* GaAg₃Sr₂Ge₄ in P4̄m2, #115: r2SCAN meta-GGA average Bader volume of Sr 19.2 Å3, average Bader volume of Ag 22.1 Å3, average Bader volume of Ga 18.9 Å3, average Bader volume of Ge 23.0 Å3
* Pd₂RuTi₃ in P4/mmm, #123: r2SCAN meta-GGA average Bader volume of Ti 10.2 Å3, average Bader volume of Ru 19.8 Å3, average Bader volume of Pd 20.9 Å3
* AlFe₆Ge in Cmmm, #65: r2SCAN meta-GGA average Bader volume of Fe 12.5 Å3, average Bader volume of Al 7.6 Å3, average Bader volume of Ge 14.9 Å3
* TmMo2O7F in P2/c: r2SCAN meta-GGA average Bader volume of Tm 11.9 Å3, average Bader volume of Mo 9.4 Å3, average Bader volume of O 14.9 Å3, average Bader volume of F 16.7 Å3
* In₅MgCa₂ in I4/mmm, #139: r2SCAN meta-GGA average Bader volume of Ca 14.6 Å3, average Bader volume of Mg 11.2 Å3, average Bader volume of In 32.4 Å3
* Al₂NbZr₃C₂ in P3m1, #156: r2SCAN meta-GGA average Bader volume of Zr 14.2 Å3, average Bader volume of Nb 15.6 Å3, average Bader volume of Al 23.6 Å3, average Bader volume of C 13.5 Å3
* MgNaBO₃ in C2/c, #15: r2SCAN meta-GGA average Bader volume of Na 7.9 Å3, average Bader volume of Mg 4.6 Å3, average Bader volume of B 1.6 Å3, average Bader volume of O 15.1 Å3
* Ca₃La₃B₅O₁₅ in P6₃mc, #186: r2SCAN meta-GGA average Bader volume of Ca 11.0 Å3, average Bader volume of La 17.5 Å3, average Bader volume of B 1.6 Å3, average Bader volume of O 14.2 Å3
* Al₄Ni₅Sc in P4/mmm, #123: r2SCAN meta-GGA average Bader volume of Sc 10.7 Å3, average Bader volume of Ni 18.0 Å3, average Bader volume of Al 5.9 Å3
* HfY₂K₂Te₆ in C2/m, #12: r2SCAN+rVV10 average Bader volume of K 22.8 Å3, average Bader volume of Y 16.3 Å3, average Bader volume of Hf 15.2 Å3, average Bader volume of Te 49.4 Å3
* AlAgCa₂ in P2₁/m, #11: r2SCAN meta-GGA average Bader volume of Ca 16.9 Å3, average Bader volume of Ag 40.9 Å3, average Bader volume of Al 37.0 Å3
* CsPr2Ag3Te5 in Cmcm: r2SCAN+rVV10 average Bader volume of Cs 37.0 Å3, average Bader volume of Ag 23.3 Å3, average Bader volume of Pr 21.8 Å3, average Bader volume of Te 40.8 Å3